DFT results

Crystal & Method & Hirshfeld charge on the Ir in the first reactant [e] & Si-Cl distance (reacting bond in the second reactant) [Å] & Si-Cl Mayer bond order (reacting bond in the second reactant) & Hirshfeld charge on the Si in the second reactant [e] \\
\hline
gas-phase oxidative addition Ir(MeCp) + SiH2Cl2 → Ir(SiH2Cl)(MeCp)Cl & ωB97X-D3(BJ) & 0.03 & 2.04 & 1.18 & 0.35 \\